First-principles data

Crystal  Symmetry  Case  Functional  Largest long-lived d-shell local moment in the paramagnetic state [μB]  max. instantaneous d moment [μB]  Quasiparticle mass renormalization
Ir₃RhCu  Cm, No. 8  -  PBEsol+DMFT  0.068  1.260  1.034
Ti₂Ag  I4/mmm, No. 139  uniaxial strain ε = -1% along [100]  PBEsol+DMFT  0.101  1.680  1.180
VMo₂N₃  R32, No. 155  -  PBEsol+DMFT  0.176  1.711  1.183
CrMn₂Si  Fm3̄m, No. 225  -  PBEsol+DMFT  0.295  1.891  1.392